Computed values

| crystal | space group | system | functional | energy of cleavage [J m-2] |
|---|---|---|---|---|
| 16H polytype of CdI2 | P63mc | sheet, 3 layers | PET-MAD-S 1.6+D3(BJ) (machine-learned potential) | 0.23 |
| InTe | R-3m, no. 166 | 2D sheet, 3 layers | HSE06+D3 | 0.17 |
| TaTe4I | P-1, no. 2 | 2D sheet, 1 layer | PET-OMat-S+D3(BJ) (machine-learned potential) | 0.38 |
| HfTa2Te6 | C2/m | sheet, 1 layer | r²SCAN+D3(BJ) | 0.43 |